Simulation summary

Q: What does mBEEF give for Ta2WMoS8 (Imm2)?
A: The density of states within about 0.4 eV of the Fermi level is 0.341 states/eV per atom.

Q: What does r2SCAN meta-GGA give for monoclinic ScCu$_{9}$Al$_{2}$ (No. 12)?
A: The density of states within about 0.4 eV of the Fermi level is 0.446 states/eV per atom.

Task: estimate the HSE06 hybrid DFT result for Ta$_\text{Y}$ in tetragonal LaY$_{2}$In$_{9}$ (No. 123) (1 in 4).
Answer: density of states within about 0.4 eV of the Fermi level 0.391 states/eV per atom

Task: estimate the HSE06 hybrid DFT result for tetragonal Nb$_{2}$Rh$_{9}$Zn (No. 123).
Answer: density of states within about 0.4 eV of the Fermi level 0.521 states/eV per atom

Task: estimate the DFT (PBEsol) result for Mo substituting for Hf in Hf2Co3NiSi4 (P-4m2) (1 in 8).
Answer: density of states within about 0.4 eV of the Fermi level 0.586 states/eV per atom, spin polarisation near the Fermi level 0.66 % and largest spin moment on one atom 0.398 μB

Q: What does r2SCAN+SOC give for Sr$_\text{La}$ (site 1 of 2) in monoclinic La$_{6}$NO$_{5}$ (No. 12) (1 in 18)?
A: The density of states within about 0.4 eV of the Fermi level is 0.399 states/eV per atom.

Q: What does DFT (PBEsol) give for monoclinic W$_{3}$Mo$_{2}$Ge$_{2}$Si$_{8}$ (No. 12)?
A: The density of states within about 0.4 eV of the Fermi level is 0.146 states/eV per atom, the shear modulus (Hill average) is 187.8 GPa, the Young's modulus (Hill average) is 438.2 GPa, the Poisson's ratio (Hill average) is 0.166, the longitudinal speed of sound in a polycrystal is 7.205 km/s and the transverse speed of sound in a polycrystal is 4.558 km/s.

Task: estimate the HSE06 hybrid DFT result for neutral Pd$_\text{Pt}$ (site 1 of 2) in triclinic Pt$_{4}$Pd$_{5}$In$_{4}$ (No. 2) (26-atom cell).
Answer: density of states within about 0.4 eV of the Fermi level 0.318 states/eV per atom

Q: What does DFT (PBEsol) give for Sc$_\text{Nb}$ in A15 Nb$_{3}$Al (1 in 24)?
A: The density of states within about 0.4 eV of the Fermi level is 1.189 states/eV per atom.

Q: What does TM give for As$_\text{Ge}$ in hexagonal Mn$_{2}$Ge (No. 194) (25% As)?
A: The density of states within about 0.4 eV of the Fermi level is 0.797 states/eV per atom, the spin polarisation near the Fermi level is -14.62 %, the net spin moment of the cell is 15.73 μB and the largest spin moment on one atom is 2.421 μB.

Task: estimate the DFT (PBEsol) result for Cu$_\text{Rh}$ in rhombohedral BaRhPt$_{2}$Ga$_{4}$ (No. 166) (1 in 4).
Answer: density of states within about 0.4 eV of the Fermi level 0.396 states/eV per atom

Task: estimate the HSE06+D3(BJ) result for Sn$_\text{Sb}$ (site 1 of 3) in hexagonal Sb$_{2}$Te (No. 164) (1 in 24).
Answer: density of states within about 0.4 eV of the Fermi level 0.133 states/eV per atom